Nb8InC4 (C2/m) was studied in r²SCAN, where its intraband plasma energy at the r2SCAN level equals 2.79 eV, its r2SCAN resistivity of a square wire of width 8 nm at room temperature equals 53.1 uOhm cm, its ρ_ph(77 K) from Ziman's formula with r2SCAN equals 8.01 uOhm cm, its Drude momentum relaxation time at room temperature calculated with r²SCAN equals 9.3 fs, its temperature coefficient of the phonon-limited resistivity at room temperature equals 0.399 % per K and its resistivity ratio of the least conductive to the most conductive direction at the r2SCAN level equals 2.51.
Sc2Ti3Si4 (P2_1/c) was studied in r²SCAN, where its intraband plasma energy at the r2SCAN level equals 2.14 eV, its r2SCAN resistivity of a square wire of width 8 nm at room temperature equals 83.1 uOhm cm, its ρ_ph(77 K) from Ziman's formula with r2SCAN equals 5.51 uOhm cm, its Drude momentum relaxation time at room temperature calculated with r²SCAN equals 16.6 fs, its r2SCAN phonon-limited TCR at room temperature equals 0.407 % per K and its ratio of the resistivity along the least conductive direction to that along the most conductive equals 1.26.
Ni3RhSi4 (Pmn21) was studied in r²SCAN, where its intraband plasma energy at the r2SCAN level equals 3.91 eV, its r2SCAN resistivity of a square wire of width 8 nm at room temperature equals 24.6 uOhm cm, its electron-phonon resistivity at 77 K in the Ziman approximation equals 4.43 uOhm cm, its Drude momentum relaxation time at room temperature calculated with r²SCAN equals 11.4 fs, its r2SCAN phonon-limited TCR at room temperature equals 0.369 % per K and its resistivity ratio of the least conductive to the most conductive direction at the r2SCAN level equals 3.12.